Si(100)-(2×1) surface with every surface dimer terminated by one Cl per atom, etch step (*Si)2SiCl2 + Cl(g) → (*Si)SiCl3 + *Si• (Cl• breaking the Si-Si back bond; once the site has reacted with 1 Cl2), periodic surface cell, 1.18 nm² in area | rev-vdW-DF2//r²SCAN+rVV10 (remark: not checked against measurements; includes the strain of a crowded layer; without the halogen atom's spin-orbit coupling) | binding energy of the reactant on the surface before reaction (negative if bound) -0.58 eV
hydroxylated α-cristobalite SiO2(101) with 4.9 single silanols per nm², reaction O-Ru(C5H5)* + HCOOH → O-Ru(O2CH)* + CpH (co-reactant's ligand exchange; following O-H* + RuCp2 → O-Ru(C5H5)* + CpH; the grafted Ru is bonded to one O and one OH of the surface), slab model with a 1.63 nm² lateral cell | RPBE//r²SCAN+rVV10 (remark: not checked against measurements) | pre-reaction adsorption energy, negative when bound -0.44 eV
Si0.5Ge0.5(100)-(2×1) surface, each dimer atom capped by one H, etch step (*Ge)(*Si)SiF2 + HF(g) → (*Si)SiF3 + *GeH (HF breaking the Si-Ge back bond; once the site has reacted with 1 HF), initial bonded neighbors of one Si at the site: F 1.60 Å, F 1.60 Å, Si 2.35 Å, Ge 2.38 Å, 1.22 nm² slab cell | r²SCAN+rVV10 (remark: not checked against measurements; one random arrangement of the alloy) | binding energy of the reactant on the surface before reaction (negative if bound) -0.20 eV | ΔE from the separated reactants to the product -1.12 eV
Ge(100)-(2×1) surface with every surface dimer terminated by one Cl per atom, etch step (*Ge)GeCl3 + Cl(g) → *Ge• + GeCl4(g) (Cl• breaking the last Ge-Ge back bond; once the site has reacted with 2 Cl2), periodic surface cell, 1.28 nm² in area | HSE06-D3(BJ)//r²SCAN+rVV10 with a ωB97M-V cluster correction (remark: not checked against measurements; includes the strain of a crowded layer; without the halogen atom's spin-orbit coupling) | binding energy of the reactant on the surface before reaction (negative if bound) -0.24 eV